First-principles data

When Y2Pt2O7 (Fd-3m) is calculated with PBEsol, on the structure from HSE06, the PBEsol high-frequency dielectric constant is 6.89.
When zircon gadolinium orthovanadate is calculated with PBEsol, on the structure from r²SCAN, the PBEsol high-frequency dielectric constant is 4.46.
When gamma-LiFeO2 (I41/amd) is calculated with PBEsol, on the structure from r²SCAN+U, the PBEsol high-frequency dielectric constant is 14.58.
We ran PBEsol, on the structure from r²SCANh on dolomite-type barium titanium borate and found that its PBEsol high-frequency dielectric constant is 4.15.
When Aurivillius-phase Bi2W2O9 (#60) is calculated with PBEsol, on the structure from r²SCANh, the PBEsol high-frequency dielectric constant is 6.03.
Experiment gives SrO (Fm-3m) an electronic permittivity of 3.31 (square of refractive index, labelled sodium D line). We ran PBEsol, on the structure from r²SCANh on rocksalt strontium monoxide (#225) and found that its PBEsol high-frequency dielectric constant is 3.86.
We ran PBEsol, on the structure from r²SCAN on orthorhombic gadolinium orthoaluminate and found that its PBEsol high-frequency dielectric constant is 4.61.
We ran PBEsol, on the structure from r²SCAN on Ca3VO6 (Cmc21) and found that its PBEsol high-frequency dielectric constant is 11.30.
We ran PBEsol, on the structure from r²SCAN+U on orthorhombic MgFeO(BO3) (#62) and found that its PBEsol high-frequency dielectric constant is 7.63.
When Sr3Al2As4 (C2/c) is calculated with PBEsol, on the structure from r²SCANh, the PBEsol high-frequency dielectric constant is 9.50.